DFT results

[HSE06+D3(BJ)//r2SCAN+rVV10] cluster of 2 Ru atoms on a 1L h-BN sheet, lowest form found, unreacted with the surface (remark: the same calculation in r2SCAN+rVV10 missed its lab check): Eb = [n E_adatom/slab − E_cluster/slab − (n − 1) E_slab]/n = 0.72 eV, energy cost of splitting off one atom as an isolated adatom = 1.45 eV, energy released per atom on forming the adsorbed cluster from free gas-phase atoms (positive if exothermic) = 1.49 eV
[rev-vdW-DF2] Al(dmap)(CH3) adsorbed on Ni(111), dmap: 1-dimethylamino-2-propoxide: Al–N bond length in the adsorbate = 2.14 Å, maximum C–N bond distance in the adsorbate = 1.49 Å
[r2SCAN ΔSCF on r2SCAN+rVV10 geometries] NH2/NH-terminated β-Si3N4(0001) with 6.0 NH2 nm⁻² and 6.0 NH nm⁻², C atom (in C5MoO5; bonded to O and Mo; C-O 1.15 Å, C-Mo 2.04 Å; one of 4 alike) of the adsorbed product of the step Mo(CO)6 → Mo(CO)5* + CO, coverage 0.67 per nm² (remark: not checked against measurements; the product may have lower forms): core-level C 1s binding-energy shift (relative to C bonded to O and Mo in gaseous hexacarbonylmolybdenum) = -2.56 eV, initial-state part of the C 1s shift (relative to C bonded to O and Mo in gaseous hexacarbonylmolybdenum) = -1.56 eV, final-state (screening) part of the C 1s shift (relative to C bonded to O and Mo in gaseous hexacarbonylmolybdenum) = -1.00 eV
[r2SCAN on HSE06 geometries] wurtzite GaN, nitrogen–hydrogen defect pair (N_i–H_i), charge +1, spin 1/2, about C1 symmetry, nucleus: N with 1 N at 1.34 Å and 2 Ga at 1.91 to 1.92 Å, part of the defect and with the most spin: e²Qq/h (¹⁴N) = -3.60 MHz, net unpaired spin inside the atomic Voronoi polyhedron = 0.633 electrons